Simulation summary

rhombohedral MgC<sub>2</sub>S<sub>2</sub>O<sub>6</sub>F<sub>6</sub> [R-3, No. 148] / DD-RSH-CAM / bandgap calculated with the DD-RSH-CAM functional: 12.73 eV
orthorhombic Ba<sub>3</sub>Y<sub>2</sub>WO<sub>9</sub> [Immm, No. 71] / DFT (r2SCAN) / mass density: 6.54 g/cm3 / formation energy with respect to competing phases: 13 meV per atom / energy of cohesion: 6.45 eV/atom